Relaxed structures from a DFT study of S on Te's site at the perfect screw dislocation in ZnTe (F-43m)

They can include metastable forms and reference structures, such as a clean host or a free molecule. Learned potentials proposed many of the starting structures, and made any amorphous part.

The defect in the dipole's cell (STe287Zn288, charge -1, net moment 0.8 μB), relaxed in r2SCAN:
576
Lattice="22.9788 -21.1906 2.1604 22.2197 21.1906 -2.162 0 0 17.2967" pbc="T T T"
Zn 32.449 11.045 -1.038
Te 14.887 10.093 -0.865
Te 29.934 10.199 -0.81
Zn 14.902 7.441 -0.749
Zn 17.387 10.968 -0.687
Te 17.383 13.613 -0.683
Zn 27.392 14.598 -0.67
Te 19.927 6.578 -0.555
Te 27.44 6.671 -0.589
Te 22.408 10.141 -0.595
Zn 24.899 11.05 -0.628
Te 24.895 13.698 -0.578
Zn 19.872 14.518 -0.567
Zn 22.413 7.493 -0.522
Zn 19.952 3.93 -0.362
Zn 27.449 4.032 -0.409
Te 19.85 17.163 -0.423
Zn 22.329 18.08 -0.384
Te 24.983 3.103 -0.304
Te 22.234 20.723 -0.105
Zn 25.097 0.468 0.039
Te 22.637 -0.467 0.064
Zn 17.653 0.376 0.072
Te 15.213 -0.557 0.182
Te 30.027 -0.416 0.159
Zn 22.714 -3.11 0.349
Te 6.106 3.155 0.332
Te 27.753 -3.939 0.464
Zn 38.77 3.869 0.467
Zn 15.233 -3.17 0.575
Zn 30.267 -3.082 0.585
Zn 8.56 4.096 0.628
Te 36.29 2.941 0.687
Te 8.594 6.722 0.76
Te 32.821 -7.486 0.878
Zn 12.745 -6.667 0.963
Te 12.742 -4.036 0.976
Zn 33.731 7.492 0.974
Te 11.112 10.151 1.03
Zn 11.126 7.501 1.128
Te 33.717 10.142 1.082
Te 10.224 -7.496 1.239
Zn 35.343 -6.664 1.167
Te 35.339 -4.033 1.168
Te 31.197 6.723 1.341
Zn 13.628 10.987 1.267
Te 13.688 2.945 1.422
Zn 28.669 11.085 1.378
Zn 7.664 -3.079 1.536
Zn 31.153 4.102 1.461
Te 16.159 6.538 1.456
Te 18.648 10.093 1.492
Te 26.171 10.188 1.523
Te 28.67 13.733 1.459
Zn 16.121 14.491 1.468
Zn 37.828 -3.17 1.572
Te 23.686 6.627 1.649
Zn 18.652 7.441 1.583
Zn 26.171 7.542 1.576
Zn 21.14 11.001 1.564
Te 21.135 13.65 1.593
Zn 23.625 14.559 1.6
Te 5.149 -3.941 1.662
Zn 16.167 3.872 1.652
Te 21.239 3.056 1.835
Te 28.705 3.154 1.776
Zn 23.71 3.983 1.835
Te 23.598 17.208 1.755
Te 37.806 -0.554 1.973
Te 7.424 -0.413 1.959
Zn 40.249 0.375 2.062
Zn 2.472 0.468 2.066
Zn 13.825 0.322 2.25
Zn 21.372 0.421 2.195
Te 18.917 -0.511 2.257
Te 26.329 -0.429 2.253
Zn 28.762 0.541 2.257
Te 21.614 -18.135 2.44
Zn 24.086 -17.208 2.435
Zn 9.695 0.689 2.419
Te 23.981 -3.983 2.537
Zn 18.97 -3.152 2.546
Zn 4.841 4.04 2.508
Te 24.062 -14.562 2.625
Zn 26.466 -3.074 2.583
Te 40.082 3.002 2.565
Zn 19.034 -13.751 2.699
Zn 26.547 -13.645 2.692
Zn 21.521 -10.191 2.721
Te 21.518 -7.542 2.698
Zn 24.006 -6.632 2.687
Te 16.496 -4.066 2.726
Te 16.542 -14.659 2.824
Te 19.031 -11.101 2.794
Te 26.547 -10.998 2.753
Te 29.046 -7.45 2.819
Zn 16.506 -6.703 2.829
Te 31.569 -3.919 2.822
Te 9.868 3.252 2.818
Zn 29.043 -10.097 2.888
Zn 14.012 -10.209 3.017
Zn 31.559 -6.575 2.994
Te 34.238 -0.498 3.031
Zn 35.04 3.926 2.955
Te 14.006 -7.567 3.09
Te 34.993 6.579 3.083
Zn 11.501 -3.082 3.17
Zn 34.096 -3.088 3.3
Te 12.39 6.589 3.346
Zn 32.451 11.052 3.287
Te 36.6 -7.561 3.367
Zn 8.963 -6.578 3.446
Te 11.637 -0.493 3.462
Zn 12.437 3.933 3.472
Zn 29.92 7.588 3.526
Te 14.885 10.097 3.466
Te 29.93 10.223 3.522
Te 8.972 -3.923 3.627
Te 32.465 3.258 3.593
Zn 14.902 7.444 3.578
Zn 17.387 10.97 3.637
Te 17.381 13.615 3.642
Te 39.086 -4.061 3.745
Te 27.434 6.681 3.74
Te 22.411 10.139 3.728
Zn 24.902 11.048 3.696
Te 24.898 13.696 3.744
Zn 27.395 14.594 3.653
Te 19.93 6.577 3.768
Zn 22.417 7.49 3.801
Zn 19.87 14.519 3.758
Zn 41.562 -3.151 3.912
Zn 3.865 -3.074 3.865
Te 17.482 3.002 3.877
Zn 27.435 4.043 3.922
Te 19.846 17.165 3.903
Zn 22.326 18.081 3.941
Zn 32.276 0.704 4.006
Te 24.973 3.106 4.024
Zn 19.956 3.928 3.962
Te 41.503 -0.51 4.203
Te 3.726 -0.428 4.193
Zn 36.422 0.321 4.232
Zn 6.167 0.54 4.177
Te 22.226 20.723 4.228
Zn 43.959 0.421 4.25
Te 22.619 -0.468 4.393
Zn 17.657 0.376 4.396
Zn 25.07 0.472 4.374
Te 15.216 -0.556 4.506
Te 30.016 -0.409 4.476
Te 25.353 -18.087 4.574
Zn 20.336 -17.26 4.64
Te 20.234 -4.028 4.721
Zn 22.712 -3.111 4.675
Te 6.106 3.156 4.657
Te 20.31 -14.613 4.836
Zn 22.795 -13.698 4.8
Te 27.748 -3.938 4.788
Zn 38.776 3.873 4.788
Te 27.813 -14.511 4.855
Te 22.79 -11.05 4.879
Zn 25.28 -10.139 4.907
Te 25.276 -7.49 4.864
Zn 20.255 -6.674 4.859
Zn 15.234 -3.169 4.899
Zn 30.259 -3.077 4.908
Zn 15.286 -13.754 5.025
Zn 17.771 -10.224 4.974
Te 17.768 -7.58 4.98
Zn 27.771 -6.59 4.952
Te 36.292 2.948 5.007
Zn 8.559 4.098 4.952
Zn 30.301 -13.607 5.059
Te 15.271 -11.104 5.148
Te 30.307 -10.968 5.075
Te 8.595 6.724 5.085
Te 32.821 -7.484 5.202
Zn 32.825 -10.134 5.311
Zn 12.747 -6.664 5.287
Te 12.743 -4.034 5.3
Zn 33.73 7.499 5.3
Te 33.716 10.147 5.408
Te 11.112 10.156 5.356
Zn 35.342 -6.66 5.496
Te 35.334 -4.029 5.498
Zn 11.126 7.505 5.453
Te 10.225 -7.491 5.564
Zn 13.625 11.001 5.595
Te 13.689 2.944 5.745
Te 31.194 6.732 5.664
Zn 28.667 11.089 5.715
Zn 31.147 4.113 5.774
Te 16.161 6.536 5.778
Te 18.651 10.092 5.815
Te 28.67 13.736 5.788
Zn 16.119 14.493 5.793
Zn 37.823 -3.165 5.9
Zn 7.665 -3.08 5.86
Zn 18.653 7.44 5.905
Zn 26.17 7.545 5.908
Te 26.17 10.19 5.851
Zn 21.142 11 5.886
Te 21.138 13.649 5.915
Zn 23.627 14.558 5.922
Te 5.152 -3.944 5.984
Zn 16.169 3.87 5.975
Te 23.686 6.629 5.977
Te 28.701 3.162 6.098
Te 23.6 17.207 6.076
Te 21.24 3.056 6.163
Zn 23.71 3.984 6.167
Te 37.795 -0.548 6.306
Te 7.426 -0.414 6.282
Zn 40.242 0.375 6.39
Zn 2.466 0.468 6.394
Zn 21.371 0.422 6.53
Te 18.917 -0.51 6.586
Te 26.32 -0.428 6.576
Zn 13.826 0.322 6.574
Zn 28.748 0.549 6.571
Zn 9.696 0.69 6.742
Te 21.617 -18.134 6.766
Zn 24.088 -17.206 6.76
Zn 4.84 4.042 6.833
Te 23.982 -3.982 6.862
Zn 18.97 -3.151 6.872
Zn 26.467 -3.072 6.91
Te 40.081 3.005 6.889
Te 24.065 -14.561 6.95
Zn 19.036 -13.749 7.023
Zn 26.549 -13.643 7.016
Zn 21.523 -10.189 7.046
Te 21.52 -7.541 7.023
Zn 24.008 -6.63 7.013
Te 16.544 -14.656 7.147
Te 19.033 -11.099 7.119
Te 26.548 -10.997 7.078
Te 29.046 -7.447 7.143
Te 16.496 -4.065 7.051
Te 31.565 -3.916 7.145
Te 9.869 3.253 7.141
Zn 29.044 -10.095 7.212
Zn 16.506 -6.701 7.154
Zn 14.012 -10.206 7.343
Zn 31.557 -6.571 7.316
Zn 35.044 3.927 7.273
Te 14.006 -7.565 7.415
Te 34.225 -0.5 7.421
Te 34.994 6.58 7.406
Zn 11.502 -3.082 7.495
Zn 34.089 -3.092 7.632
Zn 32.45 11.049 7.615
Te 36.592 -7.543 7.704
Te 12.39 6.588 7.669
Zn 8.964 -6.577 7.772
Te 11.637 -0.492 7.787
Zn 12.438 3.933 7.795
Te 14.888 10.093 7.784
Te 32.466 3.27 7.898
Zn 14.903 7.441 7.899
Zn 29.928 7.572 7.866
Te 29.933 10.212 7.853
Te 8.973 -3.922 7.952
Zn 17.389 10.969 7.96
Zn 24.9 11.05 8.022
Te 17.385 13.614 7.963
Zn 27.393 14.598 7.979
Te 39.084 -4.06 8.07
Te 19.929 6.578 8.093
Te 27.437 6.679 8.069
Zn 22.414 7.493 8.127
Te 22.409 10.14 8.053
Te 24.897 13.698 8.07
Zn 19.874 14.518 8.079
Zn 3.868 -3.076 8.188
Zn 41.559 -3.148 8.238
Te 17.481 3.002 8.202
Te 19.851 17.163 8.222
Zn 32.235 0.726 8.287
Zn 19.954 3.929 8.288
Zn 27.444 4.041 8.256
Zn 22.329 18.079 8.263
Te 24.981 3.105 8.354
Te 41.476 -0.509 8.543
Te 3.73 -0.429 8.514
Zn 6.17 0.54 8.499
Te 22.234 20.722 8.543
Zn 36.421 0.333 8.565
Zn 43.938 0.419 8.581
Te 22.632 -0.465 8.724
Zn 17.654 0.376 8.722
Zn 25.09 0.471 8.715
Te 15.215 -0.557 8.831
Te 30 -0.408 8.786
Te 25.353 -18.086 8.9
Zn 20.336 -17.259 8.964
Te 20.236 -4.027 9.046
Zn 22.714 -3.108 9.001
Te 6.107 3.156 8.98
Zn 22.797 -13.696 9.125
Te 27.755 -3.933 9.113
Zn 38.776 3.875 9.111
Te 20.311 -14.612 9.16
Te 27.814 -14.508 9.181
Te 22.792 -11.048 9.204
Zn 25.283 -10.136 9.232
Te 25.281 -7.487 9.189
Zn 20.256 -6.672 9.183
Zn 15.234 -3.17 9.224
Zn 30.269 -3.07 9.24
Zn 15.287 -13.753 9.349
Zn 17.772 -10.223 9.299
Te 17.769 -7.579 9.304
Zn 27.776 -6.584 9.279
Te 36.292 2.954 9.329
Zn 8.56 4.098 9.276
Zn 30.301 -13.603 9.384
Te 30.31 -10.963 9.399
Te 8.595 6.724 9.408
Te 15.272 -11.104 9.472
Te 32.822 -7.474 9.526
Zn 32.827 -10.126 9.636
Zn 12.746 -6.666 9.613
Te 12.743 -4.035 9.625
Zn 33.731 7.488 9.628
Te 33.716 10.138 9.734
Te 11.113 10.155 9.678
Zn 35.332 -6.627 9.835
Te 35.319 -3.987 9.848
Zn 11.127 7.504 9.776
Te 10.225 -7.493 9.89
Zn 13.629 10.99 9.913
Te 31.206 6.695 10
Zn 28.666 11.089 10.038
Te 13.688 2.944 10.069
Zn 31.174 4.064 10.118
Te 16.16 6.536 10.102
Te 18.65 10.092 10.139
Te 28.669 13.736 10.113
Zn 16.125 14.493 10.114
Zn 37.82 -3.168 10.221
Zn 7.665 -3.079 10.184
Zn 18.652 7.441 10.23
Zn 26.168 7.546 10.232
Te 26.169 10.191 10.176
Zn 21.14 11.001 10.211
Te 21.137 13.65 10.239
Zn 23.626 14.559 10.247
Te 5.151 -3.941 10.309
Zn 16.167 3.87 10.299
Te 23.684 6.63 10.301
Te 28.715 3.151 10.43
Te 23.6 17.207 10.4
Te 21.239 3.057 10.487
Zn 23.709 3.985 10.491
Te 7.426 -0.413 10.605
Te 37.735 -0.559 10.652
Zn 40.19 0.371 10.732
Zn 2.472 0.468 10.713
Te 18.916 -0.511 10.91
Te 26.359 -0.422 10.915
Zn 13.824 0.321 10.898
Zn 21.37 0.422 10.853
Zn 28.806 0.539 10.931
Te 21.612 -18.134 11.092
Zn 24.086 -17.206 11.085
Zn 9.696 0.69 11.065
Te 23.987 -3.98 11.187
Zn 18.969 -3.152 11.197
Zn 26.472 -3.068 11.235
Te 40.069 2.999 11.216
Zn 4.841 4.041 11.156
Te 24.065 -14.559 11.275
Zn 19.036 -13.749 11.347
Zn 26.55 -13.637 11.341
Te 21.521 -7.54 11.347
Zn 24.01 -6.628 11.336
Te 19.033 -11.099 11.443
Te 26.556 -10.989 11.402
Zn 21.523 -10.188 11.37
Te 16.496 -4.066 11.375
Te 16.544 -14.655 11.471
Zn 29.052 -10.078 11.537
Te 29.068 -7.427 11.467
Zn 16.505 -6.703 11.479
Te 31.613 -3.862 11.468
Te 9.869 3.253 11.465
Zn 31.583 -6.53 11.64
Zn 35.039 3.912 11.608
Zn 14.011 -10.211 11.669
Te 14.005 -7.569 11.739
Te 34.994 6.563 11.733
Zn 11.501 -3.082 11.819
Zn 32.45 11.046 11.938
Te 36.602 -7.556 12.013
Zn 34.131 -2.912 11.969
S 34.314 -0.604 11.952
Te 12.39 6.588 11.993
Zn 8.963 -6.578 12.097
Te 11.636 -0.493 12.111
Zn 12.437 3.933 12.12
Te 14.888 10.092 12.108
Te 32.509 3.115 12.21
Zn 14.903 7.44 12.223
Zn 29.927 7.57 12.179
Te 29.932 10.209 12.173
Te 8.972 -3.922 12.276
Zn 17.388 10.969 12.284
Zn 24.899 11.051 12.346
Te 17.385 13.614 12.288
Zn 27.392 14.598 12.304
Te 39.089 -4.061 12.39
Te 19.927 6.578 12.417
Te 27.436 6.676 12.391
Te 22.408 10.141 12.377
Te 24.896 13.698 12.394
Zn 19.873 14.517 12.405
Zn 3.867 -3.074 12.512
Te 17.48 3.002 12.526
Zn 22.413 7.493 12.451
Te 19.851 17.162 12.547
Zn 41.564 -3.153 12.558
Zn 32.528 0.523 12.629
Zn 19.953 3.93 12.611
Zn 27.444 4.038 12.576
Zn 22.329 18.08 12.587
Te 24.98 3.105 12.675
Te 41.497 -0.513 12.844
Te 3.73 -0.428 12.837
Zn 6.17 0.54 12.823
Zn 36.287 0.219 12.881
Zn 43.954 0.42 12.894
Te 22.234 20.722 12.865
Te 22.631 -0.466 13.044
Zn 17.654 0.376 13.045
Zn 25.087 0.47 13.03
Te 30.148 -0.403 13.108
Te 25.353 -18.086 13.223
Te 15.214 -0.557 13.155
Zn 20.328 -17.265 13.29
Zn 22.714 -3.109 13.324
Te 6.106 3.156 13.304
Zn 22.793 -13.699 13.449
Te 20.236 -4.028 13.37
Te 27.761 -3.933 13.434
Zn 38.747 3.837 13.439
Te 20.306 -14.617 13.485
Te 27.814 -14.508 13.504
Te 22.791 -11.05 13.527
Te 25.283 -7.487 13.511
Zn 20.255 -6.674 13.507
Zn 15.233 -3.17 13.548
Zn 17.769 -10.227 13.623
Zn 25.282 -10.136 13.555
Te 17.768 -7.582 13.629
Zn 27.779 -6.586 13.599
Zn 30.268 -3.068 13.552
Zn 8.56 4.097 13.599
Zn 15.286 -13.763 13.677
Zn 30.302 -13.604 13.706
Te 30.31 -10.963 13.722
Te 36.264 2.886 13.655
Te 8.594 6.724 13.732
Te 15.27 -11.112 13.797
Te 32.824 -7.474 13.847
Zn 12.745 -6.667 13.937
Te 12.742 -4.036 13.949
Zn 33.73 7.483 13.948
Zn 32.827 -10.126 13.956
Te 11.112 10.154 14.001
Zn 35.342 -6.646 14.134
Te 35.342 -4.013 14.13
Zn 11.126 7.504 14.099
Te 33.715 10.133 14.056
Te 10.224 -7.495 14.213
Zn 13.627 10.991 14.236
Te 31.209 6.67 14.295
Te 13.688 2.944 14.393
Zn 31.193 4.032 14.392
Te 16.159 6.536 14.427
Zn 28.666 11.088 14.358
Te 28.669 13.735 14.436
Zn 16.123 14.488 14.439
Zn 7.665 -3.079 14.509
Te 18.649 10.093 14.464
Te 26.168 10.189 14.499
Zn 21.139 11.001 14.536
Te 5.15 -3.941 14.634
Zn 37.831 -3.172 14.553
Zn 16.167 3.87 14.624
Te 23.683 6.629 14.624
Zn 18.651 7.441 14.554
Zn 26.168 7.544 14.553
Te 21.136 13.65 14.565
Zn 23.625 14.56 14.572
Te 28.723 3.142 14.739
Te 23.599 17.208 14.725
Te 21.238 3.057 14.81
Zn 23.708 3.985 14.812
Te 37.79 -0.557 14.929
Te 7.425 -0.413 14.93
Zn 40.236 0.372 15.028
Zn 2.472 0.468 15.037
Te 18.916 -0.511 15.233
Te 26.371 -0.427 15.214
Zn 13.824 0.321 15.222
Zn 21.37 0.422 15.174
Zn 28.824 0.528 15.204
Te 21.613 -18.135 15.415
Zn 24.085 -17.208 15.408
Zn 9.695 0.69 15.39
Te 23.988 -3.982 15.508
Zn 18.969 -3.152 15.52
Te 40.073 2.998 15.539
Zn 4.84 4.04 15.48
Te 24.062 -14.562 15.598
Zn 26.474 -3.072 15.555
Zn 19.023 -13.763 15.672
Zn 26.547 -13.644 15.665
Te 26.548 -10.998 15.725
Zn 21.519 -10.194 15.693
Te 21.52 -7.544 15.67
Zn 24.009 -6.631 15.658
Te 16.495 -4.067 15.699
Te 16.531 -14.682 15.798
Te 19.028 -11.109 15.767
Te 29.049 -7.448 15.791
Zn 16.504 -6.704 15.802
Te 31.573 -3.918 15.791
Te 9.868 3.252 15.789
Zn 29.044 -10.095 15.861
Zn 35.039 3.907 15.922
Zn 14.01 -10.213 15.991
Zn 31.561 -6.572 15.967
Te 34.235 -0.497 15.996
Te 14.004 -7.571 16.063
Zn 11.5 -3.083 16.143
Te 34.994 6.566 16.055
Te 36.599 -7.556 16.332
Zn 34.103 -3.088 16.267
Te 12.39 6.588 16.317
Zn 8.962 -6.578 16.42
Te 11.635 -0.493 16.435
Zn 12.437 3.933 16.444
Zn 29.934 7.556 16.482
Te 8.972 -3.923 16.6
Te 32.468 3.249 16.572
Te 39.094 -4.066 16.718
Zn 3.866 -3.074 16.837
Zn 41.567 -3.153 16.883
Te 17.479 3.003 16.85
Zn 32.288 0.699 17.001
Zn 6.17 0.539 17.148
Te 41.5 -0.512 17.167
Te 3.729 -0.428 17.162
Zn 36.431 0.311 17.194
Zn 43.957 0.42 17.218
Te 25.353 -18.087 17.546
Zn 20.328 -17.264 17.612
Te 20.237 -4.028 17.693
Te 20.306 -14.616 17.808
Te 27.812 -14.511 17.828
Zn 22.792 -13.7 17.772
Te 25.277 -7.491 17.836
Zn 20.255 -6.674 17.83
Te 22.788 -11.052 17.851
Zn 17.769 -10.227 17.946
Zn 25.279 -10.14 17.879
Zn 27.772 -6.591 17.924
Zn 15.283 -13.761 17.997
Zn 30.301 -13.608 18.031
Te 30.307 -10.969 18.047
Te 17.768 -7.582 17.951
Te 15.27 -11.11 18.119
Zn 32.826 -10.135 18.283
